DFT results

Q: What does r2SCAN meta-GGA give for Ba₂CdIrO₆ (Fm3̄m, #225)?
A: The zz component of the Ba electric-field-gradient tensor in its principal axis system is 0.36 ×10²¹ V/m², the EFG asymmetry (Ba) is 0.00, the Ba quadrupolar coupling constant C_Q (absolute value) is 2.03 MHz, the highest zero-field quadrupole resonance frequency of the Ba nuclei is 1.01 MHz, the zz component of the Cd electric-field-gradient tensor in its principal axis system is -0.06 ×10²¹ V/m² and the EFG asymmetry (Cd) is 0.00.

Q: What does r2SCAN meta-GGA give for Ni₆AuZn₅ (P2/m, #10)?
A: The absorption cross section per unit volume of a small sphere in water from 400 to 700 nm is 22 μm²/μm³ and the absorption cross section per unit volume of a small sphere in water from 700 to 1350 nm is 4.9 μm²/μm³.

Q: What does r2SCAN meta-GGA give for ThPt2Ge2 (P4/nmm)?
A: The 6d orbital population per Th atom (occupied states) is 2.8, the occupied Th 6d band center relative to the Fermi level is -2.97 eV, the 5f orbital population per Th atom (occupied states) is 0.6, the occupied Th 5f band center relative to the Fermi level is -2.11 eV, the 5d orbital population per Pt atom (occupied states) is 8.9 and the occupied Pt 5d band center relative to the Fermi level is -4.16 eV.

Task: estimate the r²SCAN shifted to the HSE06 gap result for Sr₂ScTaO₆ (C2/m, #12).
Answer: photon energy hν at the 1 per micron onset of direct absorption 5.29 eV, calculated absorption onset relative to the band gap 0.28 eV, photon energy hν at the 10 per micron onset of direct absorption 5.57 eV, direct-transition absorption coefficient α(589 nm) 0.00 per μm and ideal solar cell efficiency for a 0.5 μm thick absorber with direct absorption only 0.0 %

Q: What does r2SCAN meta-GGA give for Zn₅Ga₄Al (Pmmn, #59)?
A: The avg. Bader vol. (Zn) is 15.5 Å^3, the avg. Bader vol. (Ga) is 18.8 Å^3 and the avg. Bader vol. (Al) is 13.2 Å^3.

Q: What does r2SCAN meta-GGA give for K₂SnP₂O₇ (P2₁/c, #14)?
A: The band gap pressure coefficient is 11.9 meV/GPa, the calculated bandgap volume deformation potential α_V is -0.36 eV, the calculated dE_g^dir/d ln V is -0.46 eV and the bulk modulus of elasticity is 30.4 GPa.

Task: estimate the r2SCAN meta-GGA result for CsCu₂Se₂ (I4/mmm, #139).
Answer: Cu quadrupolar coupling constant C_Q (absolute value) 14.8 MHz, highest zero-field quadrupole resonance frequency of the Cu nuclei 7.40 MHz, zz component of the Se electric-field-gradient tensor in its principal axis system -9.46 ×10²¹ V/m² and EFG asymmetry (Se) 0.00

Q: What does r2SCAN meta-GGA give for K3GdNb2O8 (P-3m1)?
A: The m_e* is 1.10 m_e.